Calculated properties

regular Hf-O bond near the interface of monoclinic HfO₂(001) on amorphous SiO₂, 0.3 Å into the monoclinic HfO2 from interface 1, total charge 0, reaction: Hf-O + H2S → Hf-SH + H-O
functional: HSE06 + transition-state theory with a kT/h prefactor
remark: one path at one site in one model; not checked against measurements
common logarithm of the forward rate coefficient in s⁻¹, with zero-point correction, at 125 °C: 5.1
common logarithm of the forward rate coefficient in s⁻¹, with zero-point correction, at 400 °C: 8.5
base-10 logarithm of the reverse rate constant (s⁻¹) including zero-point energy at 125 °C: 8.0
base-10 logarithm of the reverse rate constant (s⁻¹) including zero-point energy at 400 °C: 10.3